Simulation summary

Within DFT (LDA), the lutetium yttrium oxide LuYO3 (P3m1) is found to have a theoretical density of 8.377 g/cm3, an avg. NN distance rNN of 2.206 Å, a lattice parameter a of 3.558 Å, a c of 5.638 Å and an average of the 7 shortest interatomic distances from the Lu site of 2.289 Å.

Within DFT-PBEsol, InGaAsSb (R3m) is found to have a lattice parameter a of 4.306 Å, a c of 21.34 Å, a theoretical density of 5.541 g/cm3, an avg. NN distance rNN of 2.608 Å, a smallest first-neighbour distance of gallium of 2.580 Å and a longest Ga bond length in the first coordination shell of 2.644 Å.